DFT results

At the PBEsol on HSE06 geometries level, a sulfur-vacancy complex in cubic diamond (C) (charge -1, spin 1/2, about D3d symmetry, nucleus: C with 3 C at 1.52 to 1.55 Å and 1 S at 1.97 Å, 1.97 Å from the atom with the most spin, mean of 6 alike) shows a carbon-13 contact hyperfine coupling of 39.8 MHz, a ¹³C anisotropic hyperfine parameter b (A∥ = a + 2b) of 8.12 MHz and a site spin magnetisation (Voronoi-cell integration) of 0.082 electrons.
At the DD-PBE0 on HSE06 geometries level, a magnesium substitutional on silicon in β-SiC (3C polytype, charge 0, spin 1, about C3v symmetry, nucleus: C with 4 Si at 1.88 to 1.89 Å, 2.92 Å from the atom with the most spin, mean of 3 alike) shows a carbon-13 contact hyperfine coupling of 3.41 MHz, a ¹³C anisotropic hyperfine parameter b (A∥ = a + 2b) of 2.14 MHz and a site spin magnetisation (Voronoi-cell integration) of 0.037 electrons.